Computed values

formula, system, theory, largest change in C-H bond length on adsorption [Å]
"W(NtBu)2(NMe2)2 adsorbed on Ru(0001), with a quarter layer of O in hcp hollows (2×2)", "molecular adsorption, coverage 0.57 nm⁻²", r2SCAN+rVV10, 0.018
Ta(NtBu)(NEt2)3 adsorbed on bare Mo(110), "molecular adsorption, coverage 0.65 nm⁻²", r2SCAN+rVV10, 0.037